DFT results

C_Ti defect 5.1 Å beneath the Si/Ti-terminated (210) surface of TiSi, axes b < c < a, C relaxes off the site by rev-vdW-DF2 (remark: this method missed its lab check on pure metals) → reaction energy for C substitution on the Ti site, consuming CH4(g) and producing 2 H2(g) and Ti(s) 5.46 eV
the reaction SiH3CH3* → CH3* + SiH3* on Si-terminated NbSi2(10-12) precovered with 7.8 CH3O per nm², 1.53 nm² cell by rev-vdW-DF2 (remark: this method missed its lab check on clean surfaces' barriers; the surface itself rearranges; the layer rearranges into a higher form than its reference, and a lower one may exist; only an estimate, as no saddle converged) → E_a of the reverse step, with the products adsorbed apart as the reference 1.46 eV, saddle-point energy with respect to the gaseous reactant 2.04 eV
one cesium atom on an unsupported 1T-phase TiS2 monolayer with one sulfur vacancy on the upper side by r2SCAN+rVV10 (remark: this method missed its lab check) → binding energy at the most stable site, relative to the free atom (positive = bound) 3.70 eV, energy at the penetration transition state, referenced to the free atom 2.80 eV, formation energy at the most stable site, referenced to bulk Cs -2.92 eV, E_TS for penetration vs. bulk Cs 3.58 eV, energy of the most strongly bound site measured from the adatom state on the pristine sheet -0.05 eV, transition-state energy for passing through the sheet, relative to an adatom on the pristine sheet 6.45 eV
ordered Hf0.5Zr0.5O2 (space group P-1, #2), Be-for-Zr substitution (Be_Zr), alloy with ordered site occupancies by DFT (r2SCAN) (remark: this charge state isn't settled) → Be site-projected magnetic moment inside the PAW augmentation sphere, defect charge +1 0.00 μB
non-crystalline SiO2 carrying 4.1 fluorine atoms per nm² of surface, C atom (bonded to 2 H, N and C) of intact adsorbed BuNH2, adsorption density 0.69 nm⁻² by r2SCAN ΔSCF on r2SCAN+rVV10 geometries (remark: not checked against measurements; one small patch, and a learned potential made the glass; the surface is metastable, as it has a lower form) → core-level C 1s binding-energy shift (relative to C bonded to 2 H, N and C in gaseous BuNH2) 1.33 eV, initial-state part of the C 1s shift (relative to C bonded to 2 H, N and C in gaseous BuNH2) 2.21 eV, final-state (screening) part of the C 1s shift (relative to C bonded to 2 H, N and C in gaseous BuNH2) -0.88 eV
tin substituting for gallium near the interface of amorphous SiO2 on amorphous InGaZnO4, model 2, 2.5 Å from interface 1 in a-InGaZnO4, coordinated by 4 O by HISS (remark: one site in one model; shallow levels aren't counted; includes a wider rearrangement of the stack) → only stable charge state within the gap of amorphous InGaZnO4 1 e
reaction of OH⁻ with SiF3-CH2NH2 in water that breaks the Si-C bond (cluster model of an as-made or post-plasma low-k film), 3 added explicit waters, c(etchant) = 1 mol/L, along the associative path by r2SCAN-D4/SMD//B3LYP-D4 (remark: this method missed its lab check) → G(reactant complex) − G(separated reactants) at 25 °C 26.1 kJ/mol, G_rel of the Si–O bond-forming, H-transfer transition state TS1 (25 °C, zero at separated reactants) 37.1 kJ/mol, Gibbs energy change from the separated reactants to the first intermediate (adduct) at 25 °C -66.2 kJ/mol, G(TS2) − G(separated reactants) for the Si–O bond-forming and H-transfer step at 25 °C -23.7 kJ/mol, free energy of intermediate 2 (an adduct) with respect to the isolated reactants at 25 °C -55.4 kJ/mol, ΔG of TS3 relative to separated reactants (Si–C bond breaking, H transfer, 25 °C) 39.0 kJ/mol
zinc-blende GaP, Zn–S complex (Zn_Ga–S_P), lowest formation energy configuration for each q by DFT (r2SCAN) (remark: not checked against measurements) → lowest principal value of the force dipole tensor at defect charge q = 0 (positive when it dilates the crystal) -0.3 eV, second-largest principal component of the elastic dipole tensor for charge state 0 (positive if the defect expands the lattice) 0.0 eV, largest eigenvalue of the defect force-dipole tensor at charge 0 (positive when the defect expands the lattice) 0.0 eV
aqueous-phase [Hf(C2H3O2)2(H2O)4]2+, dodecahedral, singlet, ligand bound by 4 carboxyl O; ligand, in any protonation state: acetate by ωB97M-V/SMD//B3LYP-D4 with 12 explicit outer waters → combined IAO charge of all outer-sphere H2O molecules 0.68 e
cubic Al3Sc (space group Pm-3m, #221), randomly placed interstitial B atoms, N_defects/N_sites = 12.0/100 by DFT-PBEsol → typical nearest-neighbour B–B separation 3.09 Å, typical interatomic distance from boron to the closest scandium atom 2.24 Å, typical interatomic distance from boron to the closest aluminum atom 2.07 Å, typical nearest-neighbour Sc–Sc separation 3.99 Å, typical interatomic distance from scandium to the closest aluminum atom 2.84 Å, typical nearest-neighbour Al–Al separation 2.86 Å
freestanding 1T-ZrS2 monolayer with one Sb adatom by hybrid DFT (HSE06) (remark: such values missed their lab check) → transition level ε(-/0) measured from the VBM 1.88 eV, transition level ε(-/0) measured down from the CBM 0.17 eV, CTL (0/-1) w.r.t. vacuum -5.23 eV
amorphous In-Ga-Zn-O (In:Ga:Zn = 3:2:1), H atom (neighbours In at 1.77 Å (which has 4 O); nearest O at 2.64 and 2.75 Å) at an O vacancy holding one H (charge -1; as H on metal; the missing O was bonded to 2 In, 1 Ga and 1 Zn; nearest metals Ga at 1.6 Å, In at 2.1 Å, In at 2.2 Å, Zn at 2.9 Å and Zn at 3.0 Å) by LAK on r2SCAN geometries (remark: such values missed their lab check, which had only other elements; a learned potential made the glass; it may ionize in a larger cell; metals trap two of the electrons, and in HSE06 such forms are almost never as stable as charge +1) → nuclear quadrupole coupling constant C_Q of ²H 0.053 MHz, quadrupolar asymmetry parameter η_Q 0.03
amorphous In-Ga-Zn-O (In:Ga:Zn = 2:1:3), Ga atom (neighbours O at 1.81, 1.85, 1.87 and 1.88 Å; nearest metal Zn at 2.88 Å), no defects, quench #4 by LAK ΔSCF on r2SCAN geometries (remark: not checked against measurements; a learned potential made the glass) → Ga 2p XPS binding energy shift vs. the mean over Ga atoms in the defect-free film -0.21 eV
the reaction Ru(MeCp)2* → Ru(cyclo[C(CH2)CHCHCHCH])(MeCp)* + H* on Ru(0001) precovered with 7.5 CO per nm², 1.59 nm² cell by harmonic transition-state theory on optB88-vdW//rev-vdW-DF2 (remark: the same calculation in rev-vdW-DF2 missed its lab check on clean surfaces' barriers; any barrier to entering the layer is left out; may be too fast, as any rise to the separated fragments isn't counted) → common logarithm of the reaction probability per surface collision from the gas phase at 300 °C, layer blocking not included 0.0
beta-Si3N4, Rh-for-Si substitution (Rh_Si), charge state -2, total spin 3/2, point group approx. Cs by DD-PBE0 on HSE06 geometries → N↑ − N↓ summed over all N atoms 0.74 electrons, N↑ − N↓ summed over all Rh atoms 2.10 electrons, N↑ − N↓ summed over all Si atoms 0.16 electrons
amorphous In-Zn oxide (In:Zn = 2:1), O atom (bonded to 3 In and 1 Zn; 2.63 Å from the defect) at an O vacancy holding one H (charge +1; as H on metal; the missing O was bonded to 4 In and 1 Zn; nearest metals Zn at 2.1 Å, In at 2.3 Å, In at 2.3 Å, In at 2.5 Å and In at 2.7 Å) by DFT (r2SCAN) (remark: not checked against measurements; a learned potential made the glass; without the cell's charged background, about 0.2 eV higher per unit of positive charge; with the core hole its sign may differ) → O 1s XPS binding energy shift (initial-state approximation) referenced to the mean of all O sites in the defect-free film 0.47 eV, initial-state ΔBE(O 1s) vs. the same atom without the defect 0.29 eV